| Formula | Symmetry | System | Method | Result |
|---|---|---|---|---|
| Gd2Ni2O5 | Pnnm | - | r2SCAN+U | ΔHf -2.5 eV/atom |
| LuMg2H7 | C2221 | spin polarisation off | r2SCAN+rVV10 | atomic volume 9 Å³ per atom |